Calculated properties

RhPtGe in F-43m
functional: DFT-PBEsol
formation energy per atom: -0.5 eV per atom

GaSeF in Pnnm
functional: MS-B86bl
remark: doubtful: it includes the strain energy of another functional's geometry
formation energy per atom: -1.3 eV per atom